| crystal | symmetry | case | theory | remark | result |
|---|---|---|---|---|---|
| α-Al2O3 | R-3c | Ga on Al's site next to Ge on Al's site, charge 0, spin 1/2, about C3 symmetry, nucleus: Al with 6 O at 1.84 to 1.98 Å, 3.59 Å from the atom with the most spin, mean of 3 alike | DD-PBE0 on HSE06 geometries | this charge is never the stable one | e²qQ/h of ²⁷Al 2.42 MHz; spin density integrated over the atom's Voronoi cell 0.002 electrons |
| clean silicon (111) surface with its 2×2 adatom–rest-atom reconstruction | - | S atom (in SH; bonded to H, and to Si of the surface) of reacted H2S (split into SH (on Si) and H (on Si)), areal coverage of 0.65 per square nanometer | r²SCAN ΔSCF on r²SCAN+rVV10 geometries | its lab check passed, but had no case like this; the real surface's full reconstruction is left out; other products may be lower | S 2p3/2 BE (vs. E<sub>vac</sub> of the adsorbate-free surface, one-point calibration to experiment) 167.23 eV |
| OH/NH-terminated β-Si<sub>3</sub>N<sub>4</sub>(0001) with 6.0 OH nm⁻² and 6.0 NH nm⁻² | - | Cl atom (bonded to Al; accepting an H bond from O; one of 3 alike) of intact adsorbed AlCl3, areal coverage of 0.67 per square nanometer | HSE06 ΔSCF on r²SCAN+rVV10 geometries | not checked against measurements; the surface is metastable, as it has a lower form; a bond of the surface opens | Cl 2p3/2 binding energy minus that of Cl bonded to Al in gaseous AlCl<sub>3</sub> -1.78 eV |
| anion-substituted wurtzite Al<sub>0.67</sub>Sc<sub>0.33</sub>N with 4.17 C and 4.17 O atoms per 100 anion sites | - | σ = 0, Al<sub>32</sub>Sc<sub>16</sub>C<sub>2</sub>N<sub>44</sub>O<sub>2</sub> SQS (one configuration), homogeneous P reversal, wurtzite → h-BN-like → inverted wurtzite | DFT (PBEsol) | the same calculation in r2SCAN+rVV10 missed its lab check; real films switch at far lower fields | intrinsic switching field from the maximum slope of the energy path, forward 9.3 MV/cm; intrinsic switching field from the maximum slope of the energy path, backward 5.8 MV/cm |
| rutile TiO2 with 2 In for Ti and 1 Mo for Ti in 16 formula units | - | lowest arrangement found, stress-free, space group P1, the ideal rutile cell's axes a ≤ b, single domain at 0 K and fixed strain | DFT (LDA) | the same calculation in r2SCAN+rVV10 missed its lab check; the rutile cell can't hold a distortion that may lower it; undoped rutile TiO2 comes out much too soft | minimum principal static relative permittivity 67.5; intermediate principal value of the static permittivity tensor 110; largest principal static dielectric constant 196 |
| t-hafnia | - | Li at the Hf position, Δμ<sub>i</sub> = 0 for all elements, relative to the elemental phases | r²SCAN with HSE06 band edges | not converged with the cell's size; not checked against measurements | defect formation energy with E<sub>F</sub> halfway between the VBM and CBM 5.39 eV; favored charge state for the Fermi level at the gap center -3 e |
| Σ5 (310)[001] symmetric tilt CSL boundary in L1₂ Al<sub>3</sub>Sc with Sc substituted by Ni | - | 1 solute atom per 1.06 nm² | RPBE | not checked against measurements; the solute relaxes over 1 Å off that site | energy of the solute at its most stable segregation site minus that on a substitutional site in bulk Al<sub>3</sub>Sc -0.94 eV |
| the reaction Al(CH3)F2* → Al(CH3)F* + F* on Al-terminated D023-ZrAl3(110) | - | - | harmonic transition-state theory on RPBE//rev-vdW-DF2 | - | base-10 logarithm of the forward reaction rate constant in s⁻¹ at 200 °C 9.3; base-10 logarithm of the forward reaction rate constant in s⁻¹ at 300 °C 10.0; base-10 logarithm of the forward reaction rate constant in s⁻¹ at 400 °C 10.5; base-10 logarithm of the per-site reverse rate constant in s⁻¹ at 300 °C and unit coverages 11.2; reactive sticking coefficient at 300 °C (log10) 0.0 |
| hexagonal ruthenium metal | #194 | randomly placed Zr atoms on Ru sites, concentration of 6.2 per 100 host sites | DFT (PBEsol) | - | typical d<sub>NN</sub>(Zr–Zr) 3.55 Å; typical distance d(Zr–Ru) to the closest Ru atom 2.66 Å; typical d<sub>NN</sub>(Ru–Ru) 2.60 Å |
| WF<sub>6</sub> on α-cristobalite SiO<sub>2</sub> (101) with 4.9 NH<sub>2</sub> per square nanometre | - | molecularly adsorbed at 0.61 per nm² | r²SCAN+rVV10 | the surface is metastable, as it has a lower form | surface distortion energy 0.41 eV; deformation energy of the adsorbate 1.23 eV; interaction energy of the strained adsorbate and surface in the distortion/interaction analysis -2.58 eV; ΔE<sub>c</sub>,nl on adsorption (nonlocal dispersion term) -0.32 eV |
| HfO<sub>2</sub>:La (monoclinic P21/c, 12.5 cat.% La, compensating V_O at 3.12% of O sites, dopants sequentially filling adjacent cation planes ⊥ polar-phase c axis) | - | unstrained Hf<sub>28</sub>La<sub>4</sub>O<sub>62</sub> supercell | hybrid DFT (HSE06) | - | ⟨ε^S⟩, static relative permittivity 19.2; lowest principal static dielectric constant at constant strain 16.7; intermediate principal static κ at fixed strain 20.0; largest principal low-frequency dielectric constant, clamped (fixed strain) 20.9 |
| solid Ba(C14H23)2(thf) (C14H23 has SMILES CC(C)c1cc(C(C)C)c(C(C)C)[cH-]1) | - | molecular crystal, space group C2/c, Z = 2 in the primitive cell, hypothetical structure based on the Sr analogue | r²SCAN+rVV10//rev-vdW-DF2 | the same calculation in rev-vdW-DF2 missed its lab check on differences between like compounds | molar enthalpy of sublimation at T = 298 K 186.9 kJ mol⁻¹ |
| aqueous-phase rupture of the Si–N linkage in Si(CH<sub>3</sub>)<sub>3</sub>-NHSiH<sub>3</sub>, a cluster mimicking SiCN, by OH⁻ in the presence of N(CH<sub>3</sub>)<sub>4</sub>⁺ | - | 3 more waters included explicitly, 1 mol dm⁻³ etchant with its components already associated, proceeds associatively | ωB97M-V/SMD//B3LYP-D4 | this method missed its lab check | ΔE<sub>el</sub>(separated reactants → reactant complex) -35.2 kJ mol⁻¹; ΔE<sub>elec</sub> of TS1 (Si-O formation) vs. separated reactants 15.6 kJ mol⁻¹; electronic energy ΔE of the addition intermediate referenced to the free reactants 8.2 kJ mol⁻¹; electronic energy ΔE<sub>el</sub> of the second TS (H transfer with rupture of the Si–N bond) referenced to the infinitely separated reactants 26.0 kJ mol⁻¹; relative electronic energy of the product complex (separated reactants set to zero) -82.4 kJ mol⁻¹ |
| adsorbate-free Cu(111) | - | C atom (in CH3; bonded to 3 H, and to 3 Cu of the surface) of the adsorbed product of the step AlMe2(OiPr) → AlMe(OiPr)* + Me*, areal coverage of 1.14 per square nanometer | r²SCAN on r²SCAN+rVV10 geometries | the product may have lower forms | Bader effective charge of carbon in the ground state -0.36 e; q<sub>Bader</sub>(C) with the core hole (hole charge included) -1.22 e; ΔN<sub>Bader</sub> of the adsorbate (core-hole state minus ground state, overestimates charge transfer) 0.65 |
| gaseous Sc(MeCp)3 | - | name: tris(methylcyclopentadienyl)scandium | G0W0@ωB97X-D3(BJ)//ωB97X-D3(BJ) | not checked against measurements | ionisation energy of occupied level 1, counted from the highest, degenerate levels grouped 6.8 eV; ionisation energy of occupied level 2, counted from the highest, degenerate levels grouped 8.1 eV; ionisation energy of occupied level 3, counted from the highest, degenerate levels grouped 8.4 eV; ionisation energy of occupied level 4, counted from the highest, degenerate levels grouped 8.8 eV; ionisation energy of occupied level 5, counted from the highest, degenerate levels grouped 12.1 eV; ionisation energy of occupied level 6, counted from the highest, degenerate levels grouped 12.1 eV |
| amorphous Ga-Zn-O with Ga:Zn = 1:2 | - | O atom (neighbours Ga at 1.83 Å (which has 4 O), Zn at 1.94 Å (4 O), Zn at 2.01 Å (4 O)), quenched sample no. 6, free of defects, convolved with a 1 eV broadening function, energies calibrated on the observed peak of ZnO | r²SCAN with half a core hole | not checked against measurements; a learned potential made the glass | O K-edge σ<sub>abs</sub> at peak 1 of 3 0.97 Mb; maximum cross-section σ<sub>max</sub> of O K-edge absorption peak 2 of 3 1.05 Mb; peak absorption cross section σ<sub>peak</sub> at the oxygen K edge (3rd peak out of 3) 0.64 Mb |
| Cu2O | Pn-3m | Mg on Cu's site, net spin 1 μB at charge 0 and 0 μB at charge -1, in a metastable form at charge 0 | DFT (r2SCAN) | one charge would lose its carrier to a band; this method missed its lab check | (0/-) level relative to the valence band maximum 0.87 eV; (0/-) level's depth below the conduction band minimum -0.08 eV |
| aqueous conversion of [Mo(C4H4O6)(H2O)3]⁺ (octahedral, quartet, ligand bound by 1 alcohol OH and 2 carboxyl O, protonated at alcohol O and coordinated alcohol O) to [Mo(C4H5O6)(OH)(H2O)4]⁺ (octahedral, quartet, ligand bound by 1 carboxyl O, protonated at alcohol O ×2 and carboxyl O) | - | balanced by liquid water; ligand, in any protonation state: L-tartrate | ωB97M-V/SMD//B3LYP-D4 with 12 explicit outer waters and a learned potential's vibrations | not checked against measurements; unsure by about 10 kJ/mol | ΔG°(25 °C) 28.0 kJ mol⁻¹ |
| interstitial H near the interface of amorphous Al2O3 on SnO(001) | - | distance 0.0 Å into SnO from interface 1, bonding: 1 O at q = +1, 1 Sn at q = -1 | r²SCAN+rVV10 | one site in one model; includes a wider rearrangement of the stack; the H stays a proton, with its electrons on the stack's own atoms; its depth differs with its charge; the same calculation in HSE06 missed its lab check | effective electron correlation energy, U_eff, of the defect in charge state 0 -2.08 eV |
| C | Fd-3m | Ge on C's site next to Mg on C's site, net spin 1 μB at charge -1 and 0 μB at charge -2 | DD-r²SCAN | it has rearranged away from the named sites; the pair isn't bound at some charges; such values missed their lab check | 0 K emission peak width (FWHM) for capture of a VBM hole by the -2 charge state 0.34 eV |
| the reaction AlCl3* → AlCl2* + Cl* on Al/Ni-terminated NiAl(110) precovered with 3.0 Me-amd per nm² | - | 1.64 nm² cell, Me-amd: N,N'-dimethylacetamidinate | RPBE//rev-vdW-DF2 | the clean surface's cell may differ in width | ΔΔE_TS (covered − clean, each vs. gas phase) 2.54 eV |
| carbon interstitial close to the amorphous Al<sub>2</sub>O<sub>3</sub>/amorphous InGaZn<sub>4</sub>O<sub>7</sub> interface | - | 3.5 Å into the amorphous InGaZn4O7 from interface 2, bonded to 3 O at charge +4, bonded to 1 In + 2 O at charge +2 | TASK | one site in one model; one charge is only metastable; the glass itself may hold the carrier; includes a wider rearrangement of the stack; not converged with the cell's size; the same calculation in HSE06 missed its lab check | (+4/+3) charge transition level above the VBM of amorphous InGaZn<sub>4</sub>O<sub>7</sub> 2.42 eV |
| Ge-Si bond breaking by NH<sub>2</sub>O⁻(aq) in SiGe modeled as a GeH<sub>2</sub>(OH)-SiH<sub>3</sub> cluster | - | 3 additional explicit H₂O, etchant at 1 mol L⁻¹, associative reaction path | PBE0-D3(BJ)/SMD//B3LYP-D4 | this method missed its lab check | Gibbs free energy change from the separated reactants to the product complex at 25 °C 4.1 kJ mol⁻¹ |
| H interstitial in low-density amorphous InGaZnO<sub>4</sub> (5.53 g/cm³) | - | N = 168 atoms, sample 3, E<sub>F</sub> − E<sub>CBM</sub> = 0, with respect to ½H<sub>2</sub> | HSE06 (relaxed in HSE06) | a learned potential made the glass; the activation energy is too high, to judge by measurements | E<sub>form</sub>,min + E<sub>mig</sub> (long-range), charge +1 0.36 eV |